{"compound": "Cu2Ta", "space_group": "No. 194", "method": "optPBE-vdW", "density of electronic states g(E) within roughly 0.2 eV on either side of the Fermi level [states/eV per atom]": 0.767}
{"compound": "GeAl2ZrO6", "space_group": "P-3m1", "method": "DFT (LDA)", "theoretical band-gap energy [eV]": 0.00}
{"compound": "BiHfMg", "space_group": "No. 129", "method": "PET-OMat-S (machine-learned potential)", "C44 [GPa]": 16.08, "isotropic Poisson ratio (VRH)": 0.332, "longitudinal sound speed in the polycrystalline material [km s⁻¹]": 3.128, "v_t (polycrystal) [km s⁻¹]": 1.570, "θ_D from elastic constants [K]": 180.3}
{"compound": "In2La6NO", "space_group": "No. 225", "method": "DFT (PBEsol)", "remark": "without LO-TO splitting", "highest Γ-point phonon frequency [cm-1]": 364}